4H-Ge; r2SCAN; max. phonon frequency: 296 cm-1; phonon band centre: 191 cm-1; Debye temperature θD from the average phonon frequency: 366 K; largest phonon DOS gap: 0 cm-1; E_ZPE: 35.4 meV atom⁻¹; constant-volume specific heat capacity at 298 K: 0.317 kJ/(kg K); vs experiment: Ge (diamond type, Fd-3m): Debye temperature = 360 K
MgB7 (Imma, no. 74); r2SCAN + SOC; undoped thermopower S at 900 K with relaxation time inversely proportional to the DOS: -614 μV K⁻¹
MgCrO(PO4) (C2/c, no. 15); HSE06; electronic dielectric constant: 3.18; refractive index: 1.78; birefringence: 0.151; reflectance in the transparent region below the gap: 0.079; αe: 8.97 Å³ per formula unit
AgGaGeO4 (I-4), at 600 K; r2SCAN; intragrain lattice thermal conductivity along a for a grain size of 100 nm: 1.2 W/m-K; b-axis κph within one 100 nm crystallite: 1.2 W/m-K; c-axis κph within one 100 nm crystallite: 0.95 W/m-K
Ru2ZrGe (Fm-3m, no. 225); r2SCAN; one-dimensional rms displacement of Ru atoms at 0 K: 0.032 angstrom; one-dimensional rms displacement of Zr atoms at 0 K: 0.032 angstrom; one-dimensional rms displacement of Ge atoms at 0 K: 0.038 angstrom
Ta4CoP (P4/mcc, no. 124); r2SCAN; λ: 0.38; proportion of the total e-ph coupling strength λ carried by the three lowest-lying branches: 12 %; Tc: 0.20 K; superconducting Tc from anisotropic theory: 0.17 K; McMillan Tc: 0.23 K; Allen–Dynes Tc: 0.23 K
CsHg5Cl11 (C2/m, no. 12); r2SCAN and r2SCAN+rVV10; maximum polar-mode LO frequency ωLO: 357 cm-1
Zn4TeSe3 (P-43m), holes; PBEsol on HSE06 bands + SOC; all-valley density-of-states mass m_DOS at 300 K: 0.90 mₑ; effective density of states (300 K): 2.1 ×10¹⁹ per cm³; S (model, 1e18 cm⁻³, 300 K): 440 μV K⁻¹; modeled (S²σ)_max at 300 K: 11 μW/(cm K²); electronic dielectric constant: 6.60; low-frequency dielectric constant ε(0): 9.5